We ran r²SCAN on the (001) surface of DyBi2O4Cl [P4/mmm] and found that its specific surface energy is 0.4 J m⁻².